compound	system	theory	remark	principal ¹⁴N hyperfine value (smallest in size) [MHz]	principal ¹⁴N hyperfine value (middle in size) [MHz]	principal ¹⁴N hyperfine value (largest in size) [MHz]	core-polarization part of the isotropic ¹⁴N hyperfine coupling [MHz]
AlN (aluminum nitride)	Li–S defect pair (Li_{Al}–S_{N}), charge +2, spin 3/2, about C3v symmetry, nucleus: N with 3 Al at 1.90 to 1.94 Å and 1 Li at 2.05 Å, with the most spin, mean of 3 alike	HSE06	the ground state is unsure	-4.44	-4.54	31.1	-11.8